First-principles data

At the RPBE//r2SCAN+rVV10 level, the reaction Sr(CO)* + CO(g) → Sr(CO)2* at a top Sr atom (originally bonded to 7 F) on SrF2(111) slab (1.29 nm² supercell) (remark: not checked against measurements; a state may be metastable) shows a reaction energy for uptake of the ligand of 1.62 eV.

At the harmonic transition-state theory on rev-vdW-DF2 level, the bond-breaking step HCOOH* → CHOH* + O* on fluorine-precovered rhodium (111), 9.9 F nm⁻² (supercell area of 1.01 nm²) (remark: this method missed its lab check on clean surfaces' barriers; the barrier may be too high, as the path starts above the reactants' lowest state; only an estimate, as no saddle converged) shows a log10 of the forward rate constant in s⁻¹ at 200 °C of -15.3, a log10 of the forward rate constant in s⁻¹ at 300 °C of -10.4, a log10 of the forward rate constant in s⁻¹ at 400 °C of -7.0, a log10 of the reverse rate constant in s⁻¹ at 300 °C, per site at unit coverages of -2.2 and a log10 of the reactive sticking probability at 300 °C, assuming no blocking by the layer of -15.5.

At the PBEsol level, substitutional Mn (Ni site) at the (101) twin boundary of NiSi in the MnP structure (boundary loaded with 1.98 solute atoms per nm²) (remark: a lower structure may exist; the solute's site lies off the boundary plane) shows a manganese solute magnetic moment of 2.72 μB.

At the DD-PBE0 on HSE06 geometries level, the Ga(Al)–Zn(Al) pair in sapphire (aluminum oxide) (charge 0, spin 1/2, about C1 symmetry, nucleus: Al with 6 O at 1.83 to 1.98 Å, 1.88 Å from the atom with the most spin) (remark: HSE06, which gave the structure, may spread the hole too far; the isotropic part lacks core polarization) shows a ²⁷Al Fermi contact coupling A_iso of -23.5 MHz and a ²⁷Al dipolar hyperfine coupling b (A_∥ = a_iso + 2b) of 1.24 MHz.